DFT results

As measured, CsI (Pm-3m) has an ionisation energy of 6.45 eV (photoelectric threshold). According to DFT-r2SCAN, CsCl-type cesium iodide(110) (#221) (12.7 Å film) has an ionization potential (IP) of 5.17 eV. According to DFT-PBE, the (11-20) surface of CdSnTe3 (R3m) (4.4 Å film) has an ionization potential (IP) of 5.04 eV. At the rev-vdW-DF2 level, a two-dimensional (2D) nanosheet of PPbTe3 (#148) (2 layers) shows an ionization potential (IP) of 5.25 eV. According to DFT-r2SCAN, the (11-20) surface of magnesium silicon nitride (MgSiN2) (#156) (6.2 Å film) has an ionization potential (IP) of 5.17 eV.